Computed values

We ran r2SCAN+rVV10 on a surface Hf atom (bonded to 6 O; 0.9 Å below the adsorbate-free surface's top heavy atom) beside intact adsorbed SiF4 on bare (001) surface of monoclinic HfO₂ (coverage 0.95 per nm²) (remark: the surface is metastable, as it has a lower form; at best metastable, as a reacted form is lower; a bond of the surface opens) and found that its smallest bonded Hf–O distance is 2.02 angstrom and its longest Hf–O bond is 2.26 angstrom.

When a Hf atom (bonded to 4 O, and to Mo of the surface) of intact adsorbed Hf(OtBu)4 on pristine Mo(110) (coverage 0.65 per nm²) is calculated with r2SCAN+rVV10, the smallest bonded Hf–O distance is 1.94 angstrom, the longest Hf–O bond is 2.17 angstrom, the length of the Hf-Mo bond to the substrate is 2.78 angstrom and the z coordinate relative to the highest non-hydrogen atom of the slab without adsorbate is 2.4 angstrom.